Computed values

Formula  Space group  System  Method  Remark  Computed direct band gap [eV]
tetragonal Mg4SnSiO8  I-4  -  r2SCAN  -  3.577
cubic CsYbCl3  -  uniaxially strained by +2.4% along [110], zero transverse strain  SG4  4f levels left out  5.527
monoclinic CH5NO2  Pc  pressure: 1 GPa  DD-RSH-CAM  -  9.754
CdI2-type SiS2  -  -1.5% equibiaxial strain in (0001)  BEEF-vdW  -  2.155